Simulation summary

compound; space group; theory; remark; me* [m_0]
SrCdWMoO8; I-4; mBJ; -; 1.67
AgMg2AlO4; I-42m; r²SCAN+rVV10; -; 0.35
LaFI2; P6_3/mmc; PBEsol+D3; -; 1.49
Ge4S7O; P1; HSE06; -; 0.92
Li2ZnSnSeTe3; Cm; HSE06; -; 0.24
In2CS; I-42d; PBEsol; -; 0.07
Ba2SrB2O6; C2/m; r²SCAN; -; 0.65
In2SiGeS6; Cm; HSE06+D3(BJ); -; 0.40
NaPbIrH6; F-43m; r²SCAN; -; 0.49
Hg3Zn5S7Se; P3m1; r²SCAN; -; 0.13
ScGaAl3As5; Imm2; LDA; -; 0.93
InGa4P5; I-4; r²SCAN+rVV10; doubtful; 0.33
NiCr2SnO6; R3; HSE06; doubtful; 1.66
KHI2; R-3m; PBEsol; -; 0.45
RbLiI2; Cmcm; LDA; -; 0.30
Ba2YK5S6; C2/m; r²SCAN; -; 0.55
Pb5GeTe6; C2/m; LDA; doubtful; 0.12
Mg6TeS5; P31m; r²SCAN; -; 0.27
Cs2PbBrI3; Immm; r²SCAN; -; 0.22
Sr2La2Ag2Se5S; C2/m; r²SCAN; -; 0.46
Na2AgAsS4; I-4; rev-vdW-DF2; doubtful; 1.71
CaZrO3; R-3c; r²SCAN+D3(BJ); -; 0.73
KC2S2; I4/mmm; r²SCAN+D3(BJ); -; 1.48
CdZn5STe5; Cm; PBEsol; -; 0.11
YNbO4; P2/c; optB86b-vdW; -; 1.94
In2GaBSbP3; Pmm2; r²SCAN; doubtful; 0.11
RbCl2F; P4/mmm; LDA; -; 0.43
ScAgCr2O8; I-4m2; PBEsol; -; 1.29
ZrSe2I2; C2/m; LDA; -; 0.67
Mg2Cd2SeTe3; Amm2; TASK; -; 0.21
Li5InO4; P2/m; mBEEF; -; 0.56
K3Na3SbAs2H3; R3; r²SCAN+D3(BJ)-ATM; -; 0.26